First-principles data

crystal, theory, depth of the first electron [eV], relaxation energy of the first electron [eV], binding energy [eV]
threefold vacancy beside La and Sr in HfO2 at Δμ(O) = −2 eV, "r2SCAN (Freysoldt)", 0.803, 0.818, 3.19